rVV10 gives a 2D form of CoSeBr (C2/m, #12) (3L) an electron affinity (EA) of 4.9 eV. HSE06 predicts that the (110) surface plane of SnGa2Te (I-42d, #122) (d_slab = 6.5 Å) has an electron affinity (EA) of 4.4 eV. r2SCAN+D3(BJ) predicts that a sheet of CaCdI4 (C2/m) (1 layer) has an electron affinity (EA) of 3.9 eV. HSEsol predicts that the (010) surface of LiSeAsS (Cm) (10.6 Å film) has an electron affinity (EA) of 4.2 eV. optB86b-vdW predicts that a 2D form of MoCu2Se4 (I-42m, #121) (2L) has an electron affinity (EA) of 4.4 eV. r2SCAN gives the (100) surface plane of Cd2OSe (Pnma, #62) (d_slab = 6.0 Å) an electron affinity (EA) of 4.4 eV. HSE06 predicts that the (100) surface of Ga2Al3Sb5 (I-4m2) (6.5 Å film) has an electron affinity (EA) of 4.6 eV. optB88-vdW predicts that the (100) surface plane of CaO3 (Aea2, #41) (d_slab = 11.3 Å) has an electron affinity (EA) of 2.2 eV. r2SCAN+D3(BJ) gives a sheet of TiSnPt2Se8 (Cm) (3 layers) (remark: doubtful: the reference from which the result counts may be unsound) an electron affinity (EA) of 5.0 eV. HSE06 gives a (10-10) film of PbSnS2 (about 8 Å thick ({211} on the underlying cubic axes)) an electron affinity (EA) of 3.8 eV. HSE06 gives the (100) surface of Rb5Au3O2 (Pbam) (11.0 Å film) an electron affinity (EA) of 1.7 eV. r2SCAN predicts that the (010) surface plane of Zn2Hg2CdTe5 (R3m, #160) (d_slab = 4.5 Å) has an electron affinity (EA) of 3.4 eV.